DFT results

[DFT (r2SCAN)] CaBiGaB2O7 (space group Cmm2), temp. 600 K: force from third-order IFCs as % of that from second-order IFCs at classical thermal displacements = 18, Γ_4ph as a percentage of Γ_total for heat-carrying phonons = 22, percentage of lattice thermal conductivity from wave-like tunnelling = 52
[r2SCAN+rVV10] Ba2MnTe3 (space group Pnma), temp. 300 K: force from third-order IFCs as % of that from second-order IFCs at classical thermal displacements = 22, Γ_4ph as a percentage of Γ_total for heat-carrying phonons = 9, percentage of lattice thermal conductivity from wave-like tunnelling = 10
[DFT (r2SCAN)] SnP2O7 (stannic pyrophosphate) (space group P2_1/c), temp. 300 K: force from third-order IFCs as % of that from second-order IFCs at classical thermal displacements = 13, Γ_4ph as a percentage of Γ_total for heat-carrying phonons = 29, percentage of lattice thermal conductivity from wave-like tunnelling = 21
[DFT (r2SCAN)] SiC (carborundum) (space group P6_3mc), temp. 600 K: force from third-order IFCs as % of that from second-order IFCs at classical thermal displacements = 14, Γ_4ph as a percentage of Γ_total for heat-carrying phonons = 3, percentage of lattice thermal conductivity from wave-like tunnelling = 3
[r2SCAN+rVV10] CaMg5Sb4 (space group P-3m1), at 300 K: force from third-order IFCs as % of that from second-order IFCs at classical thermal displacements = 22, Γ_4ph as a percentage of Γ_total for heat-carrying phonons = 14, percentage of lattice thermal conductivity from wave-like tunnelling = 9
[r2SCAN+rVV10] BaAg2SnSe2S2 (space group C2), temp. 300 K: force from third-order IFCs as % of that from second-order IFCs at classical thermal displacements = 22, Γ_4ph as a percentage of Γ_total for heat-carrying phonons = 25, percentage of lattice thermal conductivity from wave-like tunnelling = 24
[r2SCAN+U] inverse spinel NFO (space group Imma), temp. 600 K: force from third-order IFCs as % of that from second-order IFCs at classical thermal displacements = 25, Γ_4ph as a percentage of Γ_total for heat-carrying phonons = 8, percentage of lattice thermal conductivity from wave-like tunnelling = 5
[DFT (r2SCAN)] filled skutterudite CeRu4P12, temp. 300 K: force from third-order IFCs as % of that from second-order IFCs at classical thermal displacements = 13, Γ_4ph as a percentage of Γ_total for heat-carrying phonons = 4, percentage of lattice thermal conductivity from wave-like tunnelling = 2